First-principles data

r2SCAN run on InLi5O4(010) surface in Pmmn finished: surface energy = 0.8 J/m^2
r2SCAN run on dithorium triselenide(103) surface in P42/nmc finished: surface energy = 0.6 J/m^2
r2SCAN run on BLaNi in P21/c finished: ΔH_f = -0.4 eV atom⁻¹
r2SCAN run on HfW2O6 in P21/c finished: ΔH_f = -2.6 eV atom⁻¹
r2SCAN run on MoN4SiZn2 in Cm finished: cell volume per atom = 10 Å3/atom
r²SCAN+DMFT at 600 K with a fixed double counting run on B4Fe2Rh3Sr2 in Fmmm, double counting: fixed, bands: r2scan, kelvin: 600 finished: magnetic-ion character at the poorer band edge in DMFT, set to 0 if gapless or if a wide band determines the gap = 0.00 %
r2SCAN run on strontium difluoride in P-62m finished: B_0 = 83 GPa [observed: SrF2 (Fm-3m): bulk modulus 70.6 GPa (260 K, from single-crystal elastic constants)]
r2SCAN run on Mn2NiGe2 in P-6m2 finished: cell volume per atom = 15 Å3/atom
r2SCAN run on C2W3 in Amm2 finished: cell volume per atom = 12 Å3/atom
r²SCAN+U run on Cu3NiO4 in P-1 finished: calculated band-gap energy = 0.4 eV
r²SCAN+rVV10 run on HgNbSe3 in P1 (remark: the magnetic order is undecided) finished: net magnetic moment μ = 0.2 μB/atom
r²SCAN+U run on CrO6Pt2Ti in Cmmm finished: cell volume per atom = 11 Å3/atom
r2SCAN run on GeRh2Y3 in C2/c finished: net magnetic moment μ = 0.0 μB/atom
r²SCAN+rVV10 run on MoTe5Ti2V in P-1 finished: max. atomic moment = 2.21 μB, μ_0M_s = 0.03 T, magnitude of the spin polarization at the Fermi level = 57 %, ferromagnetic stabilization energy relative to the lowest competing magnetic order = -18 meV per magnetic atom
HSE06 run on Au2BaO2 in I41/amd finished: calculated minimum direct band gap = 2.62 eV
r2SCAN run on AlMo3O6 in R-3 finished: E_hull (compound itself excluded from the hull) = 52 meV per atom, Fermi-level density of states = 0.04 per eV per atom
r2SCAN run on Hf2Zr2Mn6InGa in R-3m finished: ΔH_f = -0.2 eV atom⁻¹
r2SCAN run on Cd4In2Li5S12V in P-4 finished: mass density = 3.47 g/cm³, E_hull (compound itself excluded from the hull) = 31 meV per atom, cohesive energy (E_coh) = 3.41 eV atom⁻¹
r²SCAN+rVV10 run on chalcopyrite copper aluminum sulfide in I-42d finished: ΔH_f = -1.0 eV atom⁻¹
r²SCAN+U run on FeGa4NaO8 in Pm finished: shear modulus μ = 73 GPa, Young's modulus = 192 GPa
r²SCAN+rVV10 run on CoS6TiW2 in P3m1 finished: mass density = 6.70 g/cm³, E_hull (compound itself excluded from the hull) = 65 meV per atom, cohesive energy (E_coh) = 5.48 eV atom⁻¹, Fermi-level density of states = 0.18 per eV per atom
r2SCAN run on BeO3Zn2 in P21/c finished: calculated band-gap energy = 2.7 eV
r²SCAN+U run on orthorhombic CoLa2O4 finished: mass density = 6.83 g/cm³, E_hull (compound itself excluded from the hull) = 13 meV per atom
r²SCAN+U+rVV10 run on BiF6Mn in P-1 finished: E_hull (compound itself excluded from the hull) = 32 meV per atom
r2SCAN run on FeIn6Rh(111) surface in Pmn21 finished: surface energy = 0.8 J/m^2
r²SCAN+U run on Cu3FeO9Rh4 in P-6m2 finished: energy gain ΔE of the lowest spin order identified, collinear or noncollinear, vs. the candidate's own order = 25.4 meV per magnetic atom, energy lowering due to spin noncollinearity with the structure frozen = 25.3 meV per magnetic atom, relative spin angle θ for the closest neighbors that are not collinear = 120 deg, energy lowering from the most stable collinear to a non-collinear spin structure = 21.9 meV per magnetic atom, energy lowering from the most stable planar or collinear to a non-coplanar spin structure = 0.0 meV per magnetic atom, magnetization allowing for noncollinear spins = 0.00 T
the RPA on formation and cohesion (on r²SCAN's orbitals) run on O6Y3Zr in R-3 finished: cohesive energy in the random-phase approximation = 7.04 eV atom⁻¹
r2SCAN run on Ba2ZnZrS5 in Pnma finished: calculated band-gap energy = 1.8 eV
r2SCAN run on GeRuO4 in P-421m finished: ΔH_f = -1.5 eV atom⁻¹
r²SCAN+rVV10 run on Nb2O7Ru in P1 finished: net magnetic moment μ = 0.0 μB/atom
r2SCAN run on La2O6RhY in P21/c finished: cell volume per atom = 14 Å3/atom
r2SCAN run on AgCu2S4Sb in I-42m finished: ΔH_f = -0.3 eV atom⁻¹